First-principles data

TiN(111), with a full layer of O in the places of the next N, and H on one O in three versus amorphous SiO2 with 4.1 OH per nm², initial uptake of bis(cyclopentadienyl)dimethylhafnium with no inhibitor, precursor at 10 Pa | transition-state theory on optB88-vdW//r²SCAN+rVV10 (no better than guessing on published processes) (remark: r2SCAN+rVV10 missed its lab check on sticking probabilities; first steps on ideal surfaces, not a film's selectivity; one patch of a glass that a learned potential made; the slab has a lower form; this approach missed its lab check on selectivity; uptake on oxidised TiN may be too high) | log₁₀ of the uptake-rate ratio of oxidized TiN to SiO₂ at 150 °C -1.7 | log₁₀ of the uptake-rate ratio of oxidized TiN to SiO₂ at 250 °C -2.4 | log₁₀ of the uptake-rate ratio of oxidized TiN to SiO₂ at 350 °C -2.8